At the DFT-r2SCAN level, a statistically disordered mixed crystal of HfxZr1−xN (x = 0.233) (Fm-3m) shows a mean separation between nearest-neighbor hafnium and nitrogen atoms of 2.26 Å and a mean separation between nearest-neighbor zirconium and nitrogen atoms of 2.30 Å.

At the DFT-r2SCAN level, a (0 0 1)-oriented surface of tetragonal NdRh2Si2 (I4/mmm) (terminated by half a layer of Nd over Si) shows an E_vac − EF of 2.52 eV.

At the r2SCAN with HSE06 band edges level, a silicon dopant on a boron site (Si_B) in tetragonal Mg3BN3 (P4/mmm) (remark: further charges may be stable) shows a (1-/2-) defect level above the top of the valence band of 1.09 eV and a (1-/2-) defect level below the bottom of the conduction band of 0.17 eV.

At the r2SCAN with HSE06 band edges level, interstitial magnesium (Mg_i) in corundum (Al2O3) (under the most favorable growth conditions for the defect) (remark: further charges may be stable) shows an E_f(q = +2, EF = E_VBM) of -5.15 eV.

According to DFT-HSE06, the (10-1) surface of TiBO3 (C2/c) (ending in O over TiBO, from the bulk band edges) has an ionisation energy of 5.56 eV.

According to DFT-HSE06, a (1 0 0)-oriented surface of triclinic CaMgP2O7 (P-1) (terminated by O over O, from the bulk band edges) has an ionisation energy of 9.32 eV.

According to DFT-HSE06, the gallium–gallium complex (Ga_Zn–Ga_Zn) in wurtzite ZnO (P63mc) has a total magnetization for charge state q = +2 of 0 Bohr magnetons.

According to DFT-r2SCAN, a (1 0 0)-oriented surface of orthorhombic YAlGeO5 (Pbam) (terminated by 2 O over Ge, 2 O, Y and Al2O2) has a calculated surface band gap of 3.58 eV.

According to DFT-r2SCAN, a (1 1 2)-oriented surface of tetragonal MgPd5As (P4/mmm) (terminated by 2 Pd over MgPdAs) has a surface energy of 1.33 J/m².

According to DFT-HSE06, the magnesium–carbon complex (Mg_B–C_N) in h-BN has a total magnetization for charge state q = +1 of 1 Bohr magnetons and a total magnetization for charge state q = 0 of 0 Bohr magnetons.

At the CCSD(T) embedded in RPA+ level, interstitial hydrogen (H_i) diffusion in zinc-blende ZnTe (1+ charge state) (remark: this method missed its lab check) shows a migration energy Em for 3D transport of 0.55 eV.

According to r2SCAN+rVV10 with HSE06 band edges, Mg on Zn's site in ZnBr2 (I41/acd) (in the growth that favours it most) (remark: further charges may be stable) has an E_form (EF at midgap) of 0.32 eV.

At the r2SCAN+U+rVV10 level, monoclinic Mn4SiO4(TeO3)Cl2 (P21/m) shows a formation energy of -2.04 eV/atom.

At the DFT-r2SCAN level, orthorhombic Hf5C4N (Immm) shows a formation energy of -1.30 eV/atom.

At the DFT-r2SCAN level, the tin–copper complex (Sn_Ga–Cu_Ga) in zinc-blende GaAs shows a lowest calculated energy vs. the NN pair (charge -1, separation 5.67 Å) of 0.17 eV.

At the DFT-r2SCAN level, a (10-11)-oriented surface of CaCu5-type ThFe5 (terminated by half a layer of Fe over Fe and Fe) shows an E_vac − EF of 3.84 eV.

At the r2SCAN with HSE06 band edges level, a lanthanum dopant on a calcium site (La_Ca) in monoclinic Ca5ZnO6 (C2/m) (site multiplicity 4, Wyckoff letter h, frac. coords 0 0.17 0.5) shows an unpaired electron number in the q = +1 state of 0.00, an unpaired electron number in the q = 0 state of 1 and an unpaired electron number in the q = -1 state of 0.00.

At the DFT-r2SCAN level, tetragonal HfTi4N4 (I4/m) shows a formation energy of -1.76 eV/atom.

According to r2SCAN+rVV10, a neutral sulfur-site vacancy (V_S) in orthorhombic Sr2SnS4 (Ama2) (8c position, (x, y, z) = (0.05, 0.27, 0.16), sulfur-rich environment) has an E_f of 1.87 eV.

At the DFT-r2SCAN level, a neutral In vacancy in Sr2Pd2In (C2/c) (In-rich) shows an E_f of 2.30 eV.

At the DD-RSH-CAM level, Li on Sr's site in Sr2AlGeP (P21/m) (site 2e at 0.18 0.25 0.4) shows a (0/1-) defect level above the top of the valence band of 0.00 eV and a (0/1-) defect level below the bottom of the conduction band of 0.67 eV.

According to r2SCAN+rVV10, a statistically disordered mixed crystal of AgInxAl1−xTe2 (x = 0.35) (I-42d) has a mixing energy per atom (ΔE_mix) of 2.4 meV/atom, an alloy interaction parameter of 0.042 eV per shared site, a ρ_calc of 5.58 g/cc and a relative volume deviation from Vegard's law of 0.0 %.

According to r2SCAN+rVV10, a random alloy of Pb0.933Cd0.067S (Fm-3m) has a mixing energy per atom (ΔE_mix) of 6.8 meV/atom, an alloy interaction parameter of 0.218 eV per shared site, a ρ_calc of 7.49 g/cc and a relative volume deviation from Vegard's law of 0.2 %.

According to DFT-r2SCAN, the (0001) surface of SrAuAl4Ge2 (R-3m) (ending in half a plane of Sr over Ge) has a surface energy of 1.02 J/m².